Q: What does PET-OMat-S+D3(BJ) (machine-learned potential) give for rubidium cadmium zinc sulfide (Rb2CdZn2S4) [C2/m, no. 12]?
A: The lowest optical phonon frequency at Γ (imaginary shown as negative) is 40.15 cm^-1.

Task: estimate the PET-MAD-S 1.6 (machine-learned potential) result for RbTl2F7 [Cmmm].
Answer: lowest optical phonon frequency at Γ (imaginary shown as negative) -30.36 cm^-1